Simulation summary

When tetragonal ScPdAuAg (100) (space group I4̄m2) (film thickness 6.0 Å) is calculated with DFT-HSE06, the density of electronic states g(E) within roughly 0.2 eV on either side of the Fermi level is 0.622 states/eV per atom.
When a Pt-on-Ru substitution (Pt_Ru) in skutterudite LaRu₄As₁₂ (sublattice concentration 1/8) is calculated with DFT-r2SCAN, the ΔE_sub is -1.06 eV.
When orthorhombic Hf₃Co (space group Cmcm) is calculated with DFT-PBEsol, the density of electronic states g(E) within roughly 0.4 eV on either side of the Fermi level is 1.151 states/eV per atom.
When Co substituting for Cu in NiCu2Sn4 (space group R-3m) (1 in 8) is calculated with r2SCAN+rVV10 (remark: doubtful: it includes the strain energy of another functional's geometry), the ΔE_sub is -0.04 eV.
We ran DFT-r2SCAN on the (010) surface of MgMnZn6 (space group Amm2) (8.3 Å film) (remark: doubtful: it includes the strain energy of another functional's geometry) and found that its surface energy is 1.03 J/m^2.
When a nanosheet of monoclinic ordered In₀.₈₇₅Ga₀.₁₂₅Se (space group Cm) (2 monolayers) is calculated with r2SCAN+D3(BJ)-ATM (remark: doubtful), the E_vac − E_CBM is 4.32 eV.
We ran DFT-HSE06 on rhombohedral NaN₃ (101̄0) (space group R3̄m) (film thickness 5.3 Å) and found that its computed bandgap is 2.93 eV.
We ran DFT-r2SCAN on the (10-10) surface of UHg2 (space group P6/mmm) (13.2 Å film) and found that its surface energy is 1.01 J/m^2.
We ran DFT-r2SCAN on a nanosheet of MnPdO₄ and found that its lattice parameter a is 2.935 Å, its unit-cell edge length b is 5.123 Å and its thickness between the outermost atoms is 1.958 Å.
When a (110) film of NbPt4Pd2 (about 11 Å thick (on the ordered crystal's own axes), with Zn for the outermost Pd) is calculated with DFT (LDA), the work function Φ is 5.08 eV.
We ran HSEsol on the (100) surface of KGdPdO3 (space group C2/m) (18.8 Å film) and found that its E_vac − E_CBM is 1.88 eV.
When a neutral S vacancy (V_S) (site 6 of 8) in monoclinic BeCdZn₂S₄ (space group Cm) (32-atom host supercell, chemical potentials taken from the elemental phases) is calculated with vdW-DF3-opt2 (remark: doubtful: it includes the strain energy of another functional's geometry), the energy of formation is 3.16 eV.
We ran revTPSS on rhombohedral LaCr₆S₈ (space group R3̄) and found that its density of electronic states g(E) within roughly 0.4 eV on either side of the Fermi level is 0.445 states/eV per atom.
We ran DFT-r2SCAN on neutral interstitial C (Cᵢ) in tetragonal Ca₂PtPd₃Al₄ (space group P4̄m2) (30-atom host supercell) and found that its maximum change in position of a host atom is 0.481 Å.
When a neutral native Rb interstitial (Rbᵢ) in triclinic Rb₄CuSi₂O₇ (space group P1̄) (28-atom host supercell) is calculated with DFT-HSE06, the computed ε(lowest unoccupied) − ε(highest occupied) is 2.556 eV, the M_tot per cell is 1 μ_B and the largest on-site spin moment is 0.683 μ_B.
When a Ta-on-W substitution (Ta_W) in tetragonal VWCr₂ (space group P4/mmm) (sublattice concentration 1/8) is calculated with optB86b-vdW, the density of electronic states g(E) within roughly 0.4 eV on either side of the Fermi level is 0.665 states/eV per atom.
We ran PET-MAD-S 1.6 (machine-learned potential) on tetragonal LaRhAsF (101) (space group P4/nmm) (film thickness 10.9 Å) and found that its surface energy is 1.14 J/m^2.
When hexagonal Ca₂Zn₃Al (space group P6₃/mmc) is calculated with DFT-HSE06, the density of electronic states g(E) within roughly 0.4 eV on either side of the Fermi level is 0.301 states/eV per atom.
We ran DFT-HSE06 on the (010) surface of Hg3Se2Te (space group Cc) (13.3 Å film) and found that its E_vac − E_CBM is 4.65 eV.
We ran PBEsol+DMFT on Ti2Si5C7 (space group R3m) and found that its largest paramagnetic-state d-shell local moment at long times is 0.047 μ_B and its largest instantaneous d-electron local moment is 1.450 μ_B.
When triclinic In₃Ga₃NP₄As (space group P1) is calculated with DFT-HSE06, the V/N is 21.4 Å3/atom.
We ran DFT-r2SCAN on a neutral Cu vacancy (V_Cu) in antiperovskite Co₃CuN (35-atom host supercell, chemical potentials taken from the elemental phases) (remark: doubtful) and found that its energy of formation is 0.91 eV.
We ran DFT-HSE06 on a Cl-on-O substitution (Cl_O) in cubic Ba₂YAuO₆ (space group Fm3̄m) (sublattice concentration 1/24) (remark: doubtful: the run may have ended in a false, metastable or unconverged electronic or spin state) and found that its computed widest gap in the density of states around EF is 2.155 eV and its computed ε(lowest unoccupied) − ε(highest occupied) is 0.000 eV.
We ran DFT-r2SCAN on Ru substituting for V in Ni3V2O8 (space group Cmce) (1 in 4) and found that its M_tot per cell is 11 μ_B and its largest on-site spin moment is 1.623 μ_B.
We ran r2SCAN+SOC on tetragonal RhAl₈ (space group I4/mmm) and found that its V/N is 15.3 Å3/atom.
When F substituting for O (site 4 of 6) in Ca2AgTeO6 (space group P1) (1 in 18) is calculated with r2SCAN-L (remark: doubtful: it includes the strain energy of another functional's geometry), the ΔE_sub is -1.91 eV.
We ran DFT-PBEsol on cubic TiV₂Mo (110) (space group Fm3̄m) (film thickness 8.6 Å) and found that its surface energy is 2.46 J/m^2.
We ran r2SCAN-L on a Ta-on-Zr substitution (Ta_Zr) in trigonal Zr₂In₉ (space group P3̄m1) (sublattice concentration 1/6) and found that its density of electronic states g(E) within roughly 0.4 eV on either side of the Fermi level is 0.434 states/eV per atom.
We ran DFT-HSE06 on BaAgBiS3 (space group P21/m) and found that its computed widest gap in the density of states around EF is 1.891 eV and its computed ε(lowest unoccupied) − ε(highest occupied) is 1.891 eV.
We ran DFT-PBEsol on tetragonal YPd₂Ge₂ (100) (space group I4/mmm) (film thickness 8.4 Å) and found that its density of electronic states g(E) within roughly 0.2 eV on either side of the Fermi level is 0.596 states/eV per atom.
When tetragonal IrNi₃ (110) (space group P4/mmm) (film thickness 9.2 Å) is calculated with DFT-r2SCAN, the average nearest-neighbor distance is 2.434 Å, the separation of the film's two opposite outermost atomic planes is 7.431 Å and the shortest interatomic distance is 2.381 Å.
We ran PBEsol+SOC on the (100) surface of HoNi2Ge2 (space group I4/mmm) (4.0 Å film) (remark: not the ground state) and found that its surface energy is 1.48 J/m^2.